ordered Mg0.4Zn0.6O (Cm), sheared by +1.5% between the [010] and [001] axes
functional: PBEsol+D3(BJ)
reciprocal of the direction-averaged inverse hole effective mass: 0.786 m₀